Within HSE06, an O vacancy with added S near the interface of HfO2/SiO2 on Si(001) (0.1 Å into the amorphous SiO2 from interface 1, the upper (001) face of Si against SiO2) (remark: one site in one model; includes a wider rearrangement of the stack; not checked against measurements) is found to have a binding energy (positive if bound) relative to a free S atom (charge 0 before and after) of 3.71 eV, a binding energy (positive if bound) relative to a free S atom (Fermi level at the VBM of Si) of 3.71 eV, a binding energy (positive if bound) relative to a free S atom (Fermi level at mid-gap of Si) of 3.71 eV and a binding energy (positive if bound) relative to a free S atom (Fermi level at the CBM of Si) of 3.71 eV.
Within HISS, an O vacancy with added S near the interface of amorphous HfO2 on amorphous In2O3 (5.4 Å into the amorphous HfO2 from interface 1) (remark: one site in one model; not checked against measurements) is found to have a binding energy (positive if bound) relative to a free S atom (charge +1 before and after) of 3.59 eV and a binding energy (positive if bound) relative to a free S atom (charge 0 before and after) of 5.48 eV.
V_O–S complex near the a-La2O3/a-SiO2 interface (1.8 Å from interface 1 on the amorphous La2O3 side) was studied in HSE06 (remark: one site in one model; the defect moves or rebonds away from this site; includes a wider rearrangement of the stack; its depth differs with its charge; not checked against measurements), where its binding energy (positive if bound) relative to a free S atom (charge 0 before and after) equals 7.85 eV and its binding energy (positive if bound) relative to a free S atom (Fermi level at the CBM of amorphous La2O3) equals 7.85 eV.
Within r²SCAN, an O vacancy with added S near the interface of nitrided SiO2 on the polar faces of 4H-SiC (0.9 Å into the amorphous SiO2 from interface 1, the Si face, (0001), of 4H-SiC against nitrided SiO2) (remark: one site in one model; not checked against measurements) is found to have a binding energy (positive if bound) relative to a free S atom (charge 0 before and after) of 4.95 eV, a binding energy (positive if bound) relative to a free S atom (Fermi level at the VBM of 4H-SiC) of 4.95 eV, a binding energy (positive if bound) relative to a free S atom (Fermi level at mid-gap of 4H-SiC) of 4.95 eV and a binding energy (positive if bound) relative to a free S atom (Fermi level at the CBM of 4H-SiC) of 4.95 eV.